Simulation summary

r2SCAN meta-GGA predicts that ZrPdSi (space group No. 62) has a root-mean-square displacement of Zr along one axis at 298 K of 0.061 Å, a root-mean-square displacement of Pd along one axis at 298 K of 0.066 Å and a root-mean-square displacement of Si along one axis at 298 K of 0.067 Å.
r2SCAN+U gives Mg2CoF6 (space group No. 146) a root-mean-square displacement of Mg along one axis at 298 K of 0.086 Å, a root-mean-square displacement of Co along one axis at 298 K of 0.084 Å and a root-mean-square displacement of F along one axis at 298 K of 0.100 Å.
r2SCAN meta-GGA gives Ti6CN2 (space group No. 136) a root-mean-square displacement of Ti along one axis at 298 K of 0.058 Å, a root-mean-square displacement of C along one axis at 298 K of 0.063 Å and a root-mean-square displacement of N along one axis at 298 K of 0.061 Å.
r2SCAN meta-GGA gives PtSnSe (space group No. 198) a root-mean-square displacement of Pt along one axis at 298 K of 0.065 Å, a root-mean-square displacement of Sn along one axis at 298 K of 0.072 Å and a root-mean-square displacement of Se along one axis at 298 K of 0.070 Å.
r2SCAN+U predicts that Sr3MnTiO7 (space group No. 107) has a root-mean-square displacement of Sr along one axis at 298 K of 0.073 Å, a root-mean-square displacement of Mn along one axis at 298 K of 0.053 Å, a root-mean-square displacement of Ti along one axis at 298 K of 0.059 Å and a root-mean-square displacement of O along one axis at 298 K of 0.082 Å.
r2SCAN meta-GGA predicts that Zn(NO3)2 (space group No. 205) has a root-mean-square displacement of Zn along one axis at 298 K of 0.119 Å, a root-mean-square displacement of N along one axis at 298 K of 0.110 Å and a root-mean-square displacement of O along one axis at 298 K of 0.136 Å.
r2SCAN meta-GGA predicts that Ca6SeS5 (space group C2/m) has a root-mean-square displacement of Ca along one axis at 298 K of 0.090 Å, a root-mean-square displacement of Se along one axis at 298 K of 0.085 Å and a root-mean-square displacement of S along one axis at 298 K of 0.087 Å.